Simulation summary

r²SCAN gives Cu solute at the fcc Al Σ5 (001) twist grain boundary (solute coverage of one atom per 0.80 nm²) (remark: this method missed its lab check) a segregation energy from a substitutional site in bulk Al (negative if bound) (most stable site) of -0.28 eV.